First-principles data

Crystal, System, Method, Remark, ΔE‡ relative to the adsorbed state [eV], "Relative energy of the transition state, with the separated reactants as zero [eV]", "Barrier for the reverse step, starting from the adsorbed products [eV]"
amorphous SiO2 with 4.1 F per nm², "etch step (*O)SiF3 + CF3(g) → *OCF3 + SiF3(g) (CF3• breaking the last Si-O back bond, from the O side; once the site has reacted with 1 HF), at a site where one Si atom starts bonded to F at 1.56, F at 1.56, F at 1.57, O at 1.60 Å, 1.45 nm² cell", r2SCAN+rVV10, "this method missed its lab check on barriers; one patch of a glass that a learned potential made; one site of one small amorphous model; semilocal DFT tends to lower or remove radicals' barriers; the surface is metastable, as it has a lower form", 2.34, 2.11, 0.48